According to revPBE, orthorhombic Pt3Rh (space group No. 65) has an electronic DOS in a window of about ±0.2 eV centered on the Fermi energy of 1.820 states/eV per atom. At the DFT-LDA level, orthorhombic Ti3NbIrCu5 (space group No. 38) (pressure: 8 GPa) shows an electronic DOS in a window of about ±0.2 eV centered on the Fermi energy of 0.570 states/eV per atom. At the DFT-LDA level, tetragonal InVO4 (space group No. 113) shows a theoretical lowest direct band-gap energy E_dir of 1.068 eV. At the PET-OMat-S (machine-learned potential) level, trigonal AuCu2Bi3 (space group No. 164) shows a GH of 17.16 GPa, an E_Hill of 47.44 GPa, a single-crystal elastic constant C11 of 85.40 GPa, a single-crystal elastic constant C12 of 63.76 GPa, a single-crystal elastic constant C13 of 48.71 GPa and a single-crystal elastic constant C33 of 111.3 GPa. At the DFT (PBEsol) level, CsCuMoS4 (space group F-43m) (remark: doubtful) shows a directionally averaged hole effective mass (harmonic mean) of 6.106 m₀. At the HSEsol level, triclinic CsSb2Se4 (space group No. 2) (ε_biax = +3% in the (001) plane) shows a theoretical lowest direct band-gap energy E_dir of 1.797 eV. According to r2SCAN meta-GGA, orthorhombic InBiGaAlSb4 (space group No. 39) (ε_biax = -1% in the (100) plane) has an electronic DOS in a window of about ±0.4 eV centered on the Fermi energy of 0.200 states/eV per atom, an E(ε) − E(0) of 1.435 meV per atom and an average in-plane stress (σxx + σyy)/2 (tensile > 0) of -0.627 GPa. At the mBJ level, tetragonal LiMg6CrO8 (space group No. 123) (remark: doubtful) shows a CBM effective mass of 0.87 m₀. At the PW91 level, hexagonal Si (space group No. 194) shows an electronic DOS in a window of about ±0.2 eV centered on the Fermi energy of 0.430 states/eV per atom. According to PW91, tetragonal Cd2HgSe3 (space group No. 119) (remark: doubtful: the gap is so narrow that the bands may be crossed or inverted) has a theoretical lowest direct band-gap energy E_dir of 0.019 eV. According to DFT (PBEsol), WTi3CN3 (space group P3m1) has an electronic DOS in a window of about ±0.2 eV centered on the Fermi energy of 0.657 states/eV per atom. At the revPBE level, tetragonal Ba2NbSnO6 (space group No. 123) (ε_biax = -1.5% in the (001) plane) (remark: doubtful) shows an electronic DOS in a window of about ±0.2 eV centered on the Fermi energy of 0.166 states/eV per atom.